Computed values

When interstitial bromine diffusion in cubic nickel monoaluminide (NiAl) (space group Pm-3m) (Br adjacent to 2 Ni and 3 Al at the highest saddle of the three-dimensional diffusion path, with host Al shifted out of lattice positions) is calculated with r2SCAN, the vibrational energy ħω of Br in the fixed host (lower of two modes across the path) is 33 meV and the vibrational energy ħω of Br in the fixed host (higher of two modes across the path) is 36 meV.
When Br migration by the interstitial mechanism in CuAl2 (space group I4/mcm) (at the highest saddle for diffusion in three dimensions, Br next to 4 Al and 4 Cu, host Al displaced off the lattice sites) is calculated with r2SCAN, the vibrational energy ħω of Br in the fixed host (lowest of three modes) is 12 meV, the vibrational energy ħω of Br in the fixed host (middle of three modes) is 15 meV and the vibrational energy ħω of Br in the fixed host (highest of three modes) is 24 meV.